formula & space group & theory & energy relative to the composition-weighted average of Mg$_4$CdO$_5$ and Ca$_4$CdO$_5$ in their Immm forms [meV per atom] \\
\hline
CaMg3CdO5 & Imm2 & PBEsol & 62.97 \\